Calculated properties

Within r2SCAN, Al₈PAs₅Sb₂ (No. 160) (+1% biaxial strain in the (11-20) plane) is found to have a volume of 24.5 Å³/atom.
Within PET-OMat-S (machine-learned potential), TaCoNi2Si5 (Imm2) is found to have a formation energy of -0.39 eV/atom.